DFT results

| formula | space group | system | method | remark | result |
|---|---|---|---|---|---|
| OsTlO₃ | R3̄ | neutral Tl-on-Os antisite (Tl_Os), 40-site supercell | DFT (r2SCAN) | - | average outward relaxation of the first-neighbor shell around the defect 0.293 angstrom; largest host-atom relaxation distance 0.375 angstrom |
| SrCaCuGe2Si | Fmmm | neutral Ge interstitial, 24-atom cell, from the pure elements | hybrid DFT (HSE06) | doubtful: it includes the strain energy of another functional's geometry | formation energy 1.94 eV |
| PrAgSb₂ | P4/nmm | (101) facet, slab thickness = 4.0 Å | DFT (PBEsol) | - | total magnetic moment per atom 0.56 μB per atom |
| rhombohedral MoB₂ | - | Mn atom occupying a Mo lattice site (Mn_Mo), 1 out of 8 | BEEF-vdW | doubtful: it includes the strain energy of another functional's geometry | energy of substitution 0.77 eV |